DFT results

## GaInZnO4 [#160], Al_Zn defect, ordered host, 1×10²⁰ defects per cm³ in charge state +1, excluding free-carrier scattering
r²SCAN + T-matrix and Boltzmann transport results
remark: this method missed its lab check on dopants that give free carriers; the defect's scattering is probably a little low; the real, disordered material conducts heat much less well
average phonon-defect scattering rate at 0.5 THz: 0.012 ns⁻¹
average phonon-defect scattering rate at 1 THz: 0.21 ns⁻¹
average phonon-defect scattering rate at 1.5 THz: 1.6 ns⁻¹
average phonon-defect scattering rate at 2 THz: 3.7 ns⁻¹

## ZnO, N_O defect, charge state q = 0, spin S = 1/2, defect density 1×10²⁰ cm⁻³
HSE06 (partly with r²SCAN force constants) + T-matrix and Boltzmann transport results
remark: the same calculation in r2SCAN missed its lab check; leaves out scattering by the defect's spin or reorientation; the change in the bonds probably reaches beyond the atoms calculated; the longest shear waves are probably too slow
average phonon-defect scattering rate at 0.5 THz: 0.34 ns⁻¹
average phonon-defect scattering rate at 1 THz: 3.5 ns⁻¹

## ZnSe, In_Zn defect, q = +1, n_def = 1 × 10²⁰ cm⁻³, no scattering by free carriers
HSE06 (partly with r²SCAN force constants) + T-matrix and Boltzmann transport results
remark: the same calculation in r2SCAN missed its lab check on dopants that give free carriers; the defect's scattering is probably a little low
average phonon-defect scattering rate at 0.5 THz: 0.019 ns⁻¹
average phonon-defect scattering rate at 1 THz: 0.52 ns⁻¹
average phonon-defect scattering rate at 1.5 THz: 7.6 ns⁻¹
average phonon-defect scattering rate at 2 THz: 32 ns⁻¹
average phonon-defect scattering rate at 3 THz: 11 ns⁻¹

## beta-Ga2O3 [C2/m], Mn on Ga's site, octahedral Ga site, charge +1, 3 unpaired electrons, no free-carrier scattering, 1e20 defects/cm³
HSE06 (partly with r²SCAN force constants) + T-matrix and Boltzmann transport results
remark: the same calculation in r2SCAN missed its lab check on dopants that give free carriers; the defect's scattering is probably a little low; leaves out scattering by the defect's spin or reorientation
average phonon-defect scattering rate at 1.5 THz: 0.35 ns⁻¹
average phonon-defect scattering rate at 2 THz: 1.7 ns⁻¹
average phonon-defect scattering rate at 3 THz: 8.0 ns⁻¹
average phonon-defect scattering rate at 4 THz: 32 ns⁻¹
average phonon-defect scattering rate at 6 THz: 40 ns⁻¹

## monoclinic ZrO2 [#14], O vacancy, O3c site, q = 0, nd = 1×10^20 cm⁻³
r²SCAN + T-matrix and Boltzmann transport results
remark: this method missed its lab check; the change in the bonds probably reaches beyond the atoms calculated; the host's anharmonic force constants fit less well than usual; a lower structure may have been missed; this charge state may not be the stable one
average phonon-defect scattering rate at 1.5 THz: 1.4 ns⁻¹
average phonon-defect scattering rate at 2 THz: 4.9 ns⁻¹
average phonon-defect scattering rate at 3 THz: 57 ns⁻¹
average phonon-defect scattering rate at 4 THz: 58 ns⁻¹
average phonon-defect scattering rate at 6 THz: 62 ns⁻¹
average phonon-defect scattering rate at 8 THz: 73 ns⁻¹

## cubic BN, Fe_B defect, 1 × 10^20 defects per cm^3, each with charge -2 and 3 unpaired electrons, no phonon scattering by free carriers
HSE06 (partly with r²SCAN force constants) + T-matrix and Boltzmann transport results
remark: the same calculation in r2SCAN missed its lab check on dopants that give free carriers; the defect's scattering is probably a little low; leaves out scattering by the defect's spin or reorientation; from a small supercell, whose images affect the defect strongly
average phonon-defect scattering rate at 3 THz: 0.60 ns⁻¹
average phonon-defect scattering rate at 4 THz: 2.8 ns⁻¹
average phonon-defect scattering rate at 6 THz: 130 ns⁻¹
average phonon-defect scattering rate at 8 THz: 210 ns⁻¹
average phonon-defect scattering rate at 12 THz: 84 ns⁻¹
average phonon-defect scattering rate at 16 THz: 150 ns⁻¹

## rutile SnO2 [P42/mnm], Be on Sn's site, charge -2, Be relaxed off the site, no free-carrier scattering, 1e20 defects/cm³
PBEsol (partly with r²SCAN force constants) + T-matrix and Boltzmann transport results
remark: the same calculation in r2SCAN missed its lab check on dopants that give free carriers; the defect's scattering is probably a little low
average phonon-defect scattering rate at 1.5 THz: 7.3 ns⁻¹
average phonon-defect scattering rate at 2 THz: 29 ns⁻¹
average phonon-defect scattering rate at 3 THz: 95 ns⁻¹
average phonon-defect scattering rate at 4 THz: 110 ns⁻¹
average phonon-defect scattering rate at 6 THz: 140 ns⁻¹
average phonon-defect scattering rate at 8 THz: 130 ns⁻¹

## bixbyite In2O3 [#206], Mn_In defect, In site of C2 symmetry, q = +2, 2 unpaired e⁻, no free-carrier scattering, nd = 1×10²⁰ cm⁻³
PBEsol (partly with r²SCAN force constants) + T-matrix and Boltzmann transport results
remark: the same calculation in r2SCAN missed its lab check on dopants that give free carriers; the defect's scattering is probably a little low; leaves out scattering by the defect's spin or reorientation
average phonon-defect scattering rate at 0.5 THz: 0.041 ns⁻¹
average phonon-defect scattering rate at 1 THz: 0.64 ns⁻¹
average phonon-defect scattering rate at 1.5 THz: 3.3 ns⁻¹
average phonon-defect scattering rate at 2 THz: 13 ns⁻¹
average phonon-defect scattering rate at 3 THz: 89 ns⁻¹
average phonon-defect scattering rate at 4 THz: 91 ns⁻¹

## AlSb [F-43m], Si on Al's site, charge -1, Si relaxed off the site, like an interstitial beside a vacancy, no free-carrier scattering, 1e20 defects/cm³
r²SCAN + T-matrix and Boltzmann transport results
remark: this method missed its lab check on dopants that give free carriers; the defect's scattering is probably a little low
average phonon-defect scattering rate at 0.5 THz: 0.37 ns⁻¹
average phonon-defect scattering rate at 1 THz: 38 ns⁻¹
average phonon-defect scattering rate at 1.5 THz: 64 ns⁻¹
average phonon-defect scattering rate at 2 THz: 86 ns⁻¹
average phonon-defect scattering rate at 3 THz: 83 ns⁻¹

## bromellite (BeO), C_Be defect, q = -2, C relaxed off-site to a vacancy–interstitial-like geometry, no electron–phonon scattering, defect density 1e20 cm⁻³
HSE06 (partly with r²SCAN force constants) + T-matrix and Boltzmann transport results
remark: the same calculation in r2SCAN missed its lab check on dopants that give free carriers; the defect's scattering is probably a little low
average phonon-defect scattering rate at 3 THz: 5.2 ns⁻¹
average phonon-defect scattering rate at 4 THz: 29 ns⁻¹
average phonon-defect scattering rate at 6 THz: 240 ns⁻¹
average phonon-defect scattering rate at 8 THz: 220 ns⁻¹
average phonon-defect scattering rate at 12 THz: 200 ns⁻¹
average phonon-defect scattering rate at 16 THz: 200 ns⁻¹

## wurtzite AlN [P63mc], Ir on Al's site, charge -1, 3 unpaired electrons, no free-carrier scattering, 1e20 defects/cm³
PBEsol (partly with r²SCAN force constants) + T-matrix and Boltzmann transport results
remark: the same calculation in r2SCAN missed its lab check on dopants that give free carriers; the defect's scattering is probably a little low; leaves out scattering by the defect's spin or reorientation
average phonon-defect scattering rate at 2 THz: 230 ns⁻¹
average phonon-defect scattering rate at 3 THz: 29 ns⁻¹
average phonon-defect scattering rate at 4 THz: 30 ns⁻¹
average phonon-defect scattering rate at 6 THz: 97 ns⁻¹
average phonon-defect scattering rate at 8 THz: 130 ns⁻¹
average phonon-defect scattering rate at 12 THz: 120 ns⁻¹

## 4H-SiC [P63mc], Y on Si's site, 4H polytype, quasi-cubic (k) Si site, neutral, 1 unpaired electron, 1e20 defects/cm³
HSE06 (partly with r²SCAN force constants) + T-matrix and Boltzmann transport results
remark: the same calculation in r2SCAN missed its lab check; leaves out scattering by the defect's spin or reorientation; rough, as its electronic state depends on the k-points
average phonon-defect scattering rate at 2 THz: 2.9 ns⁻¹
average phonon-defect scattering rate at 3 THz: 340 ns⁻¹
average phonon-defect scattering rate at 4 THz: 270 ns⁻¹
average phonon-defect scattering rate at 6 THz: 82 ns⁻¹
average phonon-defect scattering rate at 8 THz: 97 ns⁻¹
average phonon-defect scattering rate at 12 THz: 100 ns⁻¹